DFT results

Q: What does WC give for ordered PbSe0.75S0.25 in No. 221 (remark: doubtful: it includes the strain energy of another functional's geometry)?
A: The energy of mixing ΔE_mix (reference states: PbSe and PbS, both in space group Fm-3m) is 9.504 meV per atom.

Task: estimate the WC result for Pb2SeS in P4/mmm (remark: doubtful: it includes the strain energy of another functional's geometry).
Answer: energy of mixing ΔE_mix (reference states: PbSe and PbS, both in space group Fm-3m) 13.20 meV per atom